Computed values

Crystal  Case  Theory  Remark  Initial-state O 1s core-level binding energy shift relative to the O average in the defect-free film [eV]  O 1s binding energy shift without final-state effects, relative to the same atom in the absence of the defect [eV]
low-density amorphous InGaZnO4 (5.53 g/cm³)  O atom (bonded to 1 In, 1 Ga and 1 Zn; 2.68 Å from the defect) at an O vacancy holding one H (charge -1; as H on metal; the missing O was bonded to 1 In, 1 Ga and 2 Zn; nearest metals Ga at 1.9 Å, Zn at 2.0 Å, In at 2.2 Å, Zn at 2.7 Å and Ga at 3.5 Å)  DFT-r2SCAN  not checked against measurements; a learned potential made the glass; it may ionize in a larger cell; metals trap two of the electrons, and in HSE06 such forms are almost never as stable as charge +1; without the cell's charged background, about 0.2 eV higher per unit of positive charge; with the core hole its sign may differ  -0.29  -0.05